DFT results

When Zr2Zn [I4/mmm, #139] is calculated with r2SCAN, the ρ is 6.72 g/cm³, the energy relative to competing phases is 18 meV per atom, the crystal binding energy relative to isolated atoms is 4.48 eV per atom and the Fermi-level density of states is 0.94 per eV per atom. We ran r2SCAN on SrCaTi2O6 [Pmn21] (no spin) and found that its ρ is 4.58 g/cm³ and its crystal binding energy relative to isolated atoms is 6.47 eV per atom.